According to r²SCAN, Y3MgC (Pm-3m) has a shear modulus G of 50.6 GPa, a tensile modulus of 122 GPa, a Poisson coefficient of 0.21, a density of 4.05 g/cm³, a bulk modulus of 70.3 GPa and an A_U of 0.01.